{"compound": "V_O defect in a stack of a-SiO₂ sandwiched between TiN(001) electrodes, with added O at an areal density of 1.7 nm⁻²", "system": "in a-SiO₂, 8.5 Å from the outermost atomic plane of the electrode at interface 1, coordinated by 2 Si, 8.6×10¹³ cm⁻²", "method": "hybrid DFT (HSE06)", "remark": "one site in one model", "defect charge state with E_F aligned to the electrode Fermi level [e]": 0.00, "electron transfer to the electrode from the defect (QTAIM/Bader), number of electrons": -0.01, "shortest distance across the vacancy, Si-Si [angstrom]": 2.39}
{"compound": "gaseous Mo(CO)(CNMe)", "system": "name: carbonyl(methyl isocyanide)molybdenum", "method": "binary-encounter-Bethe (BEB) theory on Hartree-Fock orbitals with an ωB97M-V threshold", "remark": "not checked against measurements; Hartree-Fock's electronic state may differ from DFT's; a ground state's spin is unsure", "peak total electron-impact ionisation cross-section [Å²]": 15.6, "electron impact energy at maximum σ_ion [eV]": 74}
{"compound": "low-density amorphous InGaZnO₄ (5.53 g/cm³)", "system": "Zn atom (bonded to 3 O; 2.33 Å from the defect) at interstitial H (charge -1; as a hydroxyl; nearest metals Zn at 2.3 Å, In at 2.5 Å, In at 2.6 Å, In at 3.0 Å and Ga at 3.5 Å)", "method": "DFT (r2SCAN)", "remark": "not checked against measurements; a learned potential made the glass; metals trap two of the electrons, and in HSE06 such forms are almost never as stable as charge +1; includes a lasting rearrangement of the glass; without the cell's charged background, about 0.2 eV higher per unit of positive charge; with the core hole its sign may differ", "initial-state chemical shift of the Zn 1s binding energy from its mean in the defect-free film [eV]": 0.30, "initial-state ΔBE(Zn 1s) vs. the same atom without the defect [eV]": -0.06}
{"compound": "GeAsSe", "space_group": "Pnna", "system": "Fe interstitial (Feᵢ)", "method": "r²SCAN+rVV10", "remark": "a lower state may be missing", "number of unpaired spins in charge state +2": 4, "number of unpaired spins in charge state +1": 3, "number of unpaired spins in charge state 0": 2, "number of unpaired spins in charge state -1": 1, "number of unpaired spins in charge state -2": 0.0, "number of unpaired spins in charge state -3": 3}
{"compound": "aqueous half-reaction [MoO2Cl2(OH)(H2O)]⁻ + H⁺ + e⁻ ⇌ [MoOCl2(OH)2(H2O)]⁻", "method": "ωB97M-V/C-PCM//B3LYP-D4 with no outer waters", "remark": "the same calculation in ωB97M-V/SMD missed its lab check", "standard electrode potential vs SHE [V]": 0.46}
{"compound": "an O vacancy with added H near the interface of amorphous Al2O3 on amorphous InGaZnO4", "system": "2.0 Å into the amorphous Al2O3 from interface 1", "method": "DFT (r2SCAN)", "remark": "one site in one model; a lower structure may be missing; the passivant doesn't stay bonded at the defect; includes a wider rearrangement of the stack; its depth differs with its charge; not checked against measurements", "reaction energy of passivation with H₂ as the atomic reservoir, E_F at midgap of amorphous InGaZnO₄ (negative if exothermic) [eV]": -2.75}
{"compound": "monoclinic ZrO2", "space_group": "P21/c", "system": "Cl on O's site, charge 0, spin 1/2, on the O site with 3 Zr at a mean 2.09 Å, about C1 symmetry, nucleus: Zr with 7 O at 2.06 to 2.30 Å, 3.3 Å from the atom with the most spin", "method": "DD-PBE0 on HSE06 geometries", "remark": "hardly checked against measurements for such a metal; much of the isotropic part may be the PAW potential's error; the isotropic part is numerically unsure by about 3 MHz; the orbital term is left out, and may be large; the isotropic part lacks core polarization", "isotropic component of the ⁹¹Zr hyperfine tensor [MHz]": 4.80}
{"compound": "an O vacancy in a stack of amorphous Al2O3 between TaN(001) electrodes with 4.8 more O per nm²", "system": "7.8 Å from the electrode's outer plane at interface 2, in the amorphous Al2O3, at a site bonded to 3 Al, 8.0×10¹³ per cm²", "method": "DFT (r2SCAN)", "remark": "one site in one model; not checked against measurements", "E_f at the electrode's E_F (O₂ molecule reference) [eV]": 6.89, "oxygen scavenging energy of this site, with the O ending as an interstitial in the electrode interior (negative = favorable) [eV]": 5.89, "O transfer energy from this site to the nearer interface (negative = favourable) [eV]": 3.65}
{"compound": "H₂O on acac-precovered Ru(101̄5) (1.8 acac/nm²)", "system": "1.69 nm² cell, acac: acetylacetonate", "method": "rev-vdW-DF2", "remark": "this method missed its lab check on clean surfaces; the clean surface's cell may differ in width", "shift in adsorption energy vs. the clean surface (positive if weaker) [eV]": -0.34}
{"compound": "gaseous PCl3", "system": "name: phosphorus trichloride", "method": "binary-encounter-Bethe (BEB) theory on Hartree-Fock orbitals with an ωB97M-V threshold", "remark": "not checked against measurements", "total cross section for ionization by electron impact at 12 eV [Å²]": 0.235, "total cross section for ionization by electron impact at 15 eV [Å²]": 1.34, "total cross section for ionization by electron impact at 20 eV [Å²]": 4.23, "total cross section for ionization by electron impact at 30 eV [Å²]": 8.21, "total cross section for ionization by electron impact at 50 eV [Å²]": 11.4, "total cross section for ionization by electron impact at 70 eV [Å²]": 12.0}
{"compound": "aqueous half-reaction [RuF(H2O)5]²⁺ + e⁻ ⇌ [RuF(H2O)5]⁺", "method": "PBE0-D3(BJ)/SMD//B3LYP-D4 with no outer waters and a literature proton hydration energy", "remark": "the same calculation in ωB97M-V/SMD missed its lab check; the method's mean absolute error on like measurements is 0.38 V", "standard electrode potential vs SHE [V]": 0.14}
{"compound": "dissociative attachment process e + SnH₂Br → H + SnHBr⁻ in the gas phase", "method": "PBE0-D3(BJ)//ωB97X-D3(BJ)", "remark": "not checked against measurements", "thermodynamic threshold (T = 0 K) [eV]": 0.07}